Simulation summary

PW91 run on half-Heusler zirconium nickel tin [F-43m, #216] (remark: without LO-TO splitting) finished: highest phonon wavenumber at q = 0 (without LO–TO splitting) = 220 cm⁻¹
SevenNet-0 (machine-learned potential) run on Hf2TiC3 [P-3m1, #164] (remark: without LO-TO splitting) finished: highest phonon wavenumber at q = 0 (without LO–TO splitting) = 645 cm⁻¹